DFT results

[DFT (PBEsol)] Cs₃H₂F (P-3m1), neutral Li at an interstitial site, 24-atom supercell, referenced to the pure elements: energy of formation = 0.88 eV
[hybrid DFT (HSE06)] Pb3Se2Te (P-3m1), neutral Pb vacancy (next to 6 Se), 24-atom cell, from the pure elements (remark: doubtful: it includes the strain energy of another functional's geometry): energy of formation = 2.71 eV
[N12] Al₆PAsSb₄ (P1), neutral Sb on the As site, 48-atom supercell, referenced to the pure elements: energy of formation = 0.63 eV
[hybrid DFT (HSE06)] ScPdNiGa (F-43m), neutral Ni-on-Pd antisite, 32-atom cell, from the pure elements (remark: doubtful: it includes the strain energy of another functional's geometry): energy of formation = 0.74 eV
[PET-OMat-S (machine-learned potential)] FeCo₄Ga₃ (R-3m), neutral Co vacancy defect (14-fold site), 32-atom supercell, referenced to the pure elements: energy of formation = 0.73 eV
[hybrid DFT (HSE06)] ordered In₀.₅Ga₀.₅As₀.₅Sb₀.₅ (P1), neutral As on the In site (site 2 of 2), 32-atom supercell, referenced to the pure elements (remark: doubtful: it includes the strain energy of another functional's geometry): energy of formation = 1.44 eV
[DFT (r2SCAN)] Te2As2Se, neutral As vacancy in a sheet, 60-atom cell, from the pure elements (remark: doubtful: the cells may differ in a second way, such as a distortion that only some of them made, so their differences needn't come from the stated change): energy of formation = 1.57 eV
[DFT (PBEsol)] HfMo₂CrN₄ (Pm), neutral Hf vacancy defect (site 2 of 2), 32-atom supercell, referenced to the pure elements: energy of formation = 2.52 eV
[hybrid DFT (HSE06)] La2AsSb (P63/mmc), neutral La vacancy, 32-atom cell, from the pure elements (remark: doubtful: it includes the strain energy of another functional's geometry): energy of formation = 6.28 eV
[DFT (LDA)] Mo₂VReTe₈ (Imm2), neutral Re on the Mo site, 24-atom supercell, referenced to the pure elements (remark: doubtful: it includes the strain energy of another functional's geometry): energy of formation = 1.70 eV
[optPBE-vdW] Ta₂W₂MoS₁₀, neutral S vacancy defect (next to 1 Ta and 2 W) in a sheet, 30-atom supercell, referenced to the pure elements (remark: doubtful: it includes the strain energy of another functional's geometry): energy of formation = 3.10 eV
[r2SCAN+SOC] RaWF₆ (R-3m), neutral native F interstitial, 24-atom supercell, referenced to the pure elements: energy of formation = -3.82 eV
[DFT (r2SCAN)] Ti₂Ir₆B (P4/mmm), neutral Ir vacancy defect (13-fold site), 36-atom supercell, referenced to the pure elements (remark: doubtful): energy of formation = 1.27 eV
[hybrid DFT (HSE06)] NaSrRu₂O₆ (Pmc2₁), neutral Sr vacancy defect, 40-atom supercell, referenced to the pure elements (remark: doubtful: it includes the strain energy of another functional's geometry): energy of formation = 7.58 eV
[hybrid DFT (HSE06)] TaCr₃Al₂C₂ (P3m1), neutral C vacancy defect (next to 3 Cr and 3 Ta), 32-atom supercell, referenced to the pure elements (remark: doubtful: it includes the strain energy of another functional's geometry): energy of formation = 1.26 eV
[SOGGA] Ba₃Cu₄P₄ (P-3m1), neutral native P interstitial, 33-atom supercell, referenced to the pure elements (remark: doubtful: it includes the strain energy of another functional's geometry): energy of formation = -0.30 eV
[DFT (PBEsol)] CrCo₅As (P4/mmm), neutral Cr on the As site, 28-atom supercell, referenced to the pure elements: energy of formation = 2.68 eV
[DFT (r2SCAN)] HfGe₂SiO₈ (C2/m), neutral Ge vacancy defect, 24-atom supercell, referenced to the pure elements: energy of formation = 10.99 eV
[SevenNet-0 (machine-learned potential)] Co5Ni3Si4 (Pm), neutral Si vacancy (site 4 of 4), 24-atom cell, from the pure elements: energy of formation = 3.00 eV
[DFT (r2SCAN)] Ba₃SnN (P6₃/mmc), neutral Sn vacancy defect, 30-atom supercell, referenced to the pure elements: energy of formation = 0.87 eV
[TM] YCu₄Zn₂ (I4/mmm), neutral Cu vacancy defect, 28-atom supercell, referenced to the pure elements (remark: doubtful: it includes the strain energy of another functional's geometry): energy of formation = 1.04 eV
[r2SCAN+D3(BJ)-ATM] ordered Cd₀.₇₅Zn₀.₂₅O (Cmmm), neutral O vacancy defect (next to 5 Cd and 1 Zn), 32-atom supercell, referenced to the pure elements (remark: doubtful: it includes the strain energy of another functional's geometry): energy of formation = 3.45 eV
[DFT (r2SCAN)] Ga2Al2NP3 (P1), neutral Al vacancy (next to 2 N), 32-atom cell, from the pure elements: energy of formation = 4.44 eV
[r2SCAN+SOC] Ba₅Mg₄In₄ (P-1), neutral Ba vacancy defect (4-fold site), 26-atom supercell, referenced to the pure elements (remark: doubtful: it includes the strain energy of another functional's geometry): energy of formation = 0.97 eV
[DFT (r2SCAN)] Sr2Ca2Zn3 (R-3m), neutral Zn vacancy (11-fold site), 28-atom cell, from the pure elements: energy of formation = 0.69 eV
[r2SCAN+D3(BJ)] La₂Cu₃PtGe₄ (P-4m2), neutral La vacancy defect, 30-atom supercell, referenced to the pure elements: energy of formation = 5.14 eV
[r2SCAN+D3(BJ)-ATM] YScAuAg (F-43m), neutral Sc vacancy defect, 32-atom supercell, referenced to the pure elements: energy of formation = 1.54 eV
[DFT (PBEsol)] YInAl₂N₄ (I-4), neutral In vacancy defect, 40-atom supercell, referenced to the pure elements: energy of formation = 5.60 eV
[PET-OMAD-S (machine-learned potential)] Zr3PdAu2Zn3 (P-62m), neutral Zr vacancy, 27-atom cell, from the pure elements: energy of formation = 2.59 eV
[hybrid DFT (HSE06)] BaPtAuAs2 (P4/nmm), neutral N interstitial, 30-atom cell, from the pure elements (remark: doubtful: it includes the strain energy of another functional's geometry): energy of formation = 2.59 eV
[DFT (PBEsol)] La₂CuIn₇ (P4mm), neutral In vacancy defect (site 2 of 5), 30-atom supercell, referenced to the pure elements: energy of formation = -0.32 eV
[DFT (PBEsol)] Ca₃TaO₆ (R-3), neutral O vacancy defect (site 2 of 2), 40-atom supercell, referenced to the pure elements: energy of formation = -0.78 eV